Computed values

Compound  Space group  Theory  Remark  Energy of mixing ΔE_mix (reference states: HfGeO4 and ZrGeO4, both in space group I41/a) [meV/atom]
ZrHfGe2O8  I-4  DFT-PBE  doubtful: it includes the strain energy of another functional's geometry  -0.005